1. adsorbed RhF5 on Rh(111): detailed balance with unit sticking on RPBE//rev-vdW-DF2 (remark: the same calculation in rev-vdW-DF2 missed its lab check on binding energies) log10 of the desorption rate constant in s⁻¹ (200 °C) -15.3, log10 of the desorption rate constant in s⁻¹ (300 °C) -9.5, log10 of the desorption rate constant in s⁻¹ (400 °C) -5.4